Ti3RuPd4 [P4/mmm]; r²SCAN+D3(BJ); average volume per atom 14.8 Å³ per atom
YAgCuIn [F-43m]; r2SCAN; average volume per atom 19.6 Å³ per atom
SrZnSi [P-6m2]; PBEsol+D3(BJ); average volume per atom 22.4 Å³ per atom
Sn2SbSe4 [Fdd2]; PBEsol; average volume per atom 27.8 Å³ per atom
Al2InGa3As2Sb4 [C2]; r2SCAN; average volume per atom 22.6 Å³ per atom
AlGaSi2O6 [P31m]; PBEsol; average volume per atom 11.4 Å³ per atom
Sr2PtI [P2_1/m]; PBEsol; average volume per atom 31.5 Å³ per atom
ordered Mg0.2Hg0.8O [I4/m]; MACE-MPA-0 (machine-learned potential); average volume per atom 14.6 Å³ per atom
SnGeSe2S2 [P1]; r²SCAN+D3(BJ); average volume per atom 27.8 Å³ per atom
Ti5Se3S [Cm]; PET-OMAD-S (machine-learned potential); average volume per atom 17.1 Å³ per atom
PdPtNi4B2 [Amm2]; PBEsol; average volume per atom 10.2 Å³ per atom
TaCo3Al2 [P4/mmm]; PBEsol; average volume per atom 12.0 Å³ per atom